DFT results

single Rh adatom on monolayer MoSe2 by r2SCAN+rVV10 => nearest-neighbour distance to Se at the preferred adsorption site 2.35 Å, perpendicular height over the clean surface's highest atom, in the most favorable site 1.23 Å, q_Bader at the most stable adsorption site 0.09 e, absolute value of the Hirshfeld-projected spin moment on the adatom, most stable site 0.68 μB
a single Mo adatom on monolayer 1T-HfSe2 by r2SCAN+rVV10 => nearest-neighbour distance to Se at the preferred adsorption site 2.44 Å, perpendicular height over the clean surface's highest atom, in the most favorable site 0.65 Å, q_Bader at the most stable adsorption site 0.43 e, absolute value of the Hirshfeld-projected spin moment on the adatom, most stable site 0.00 μB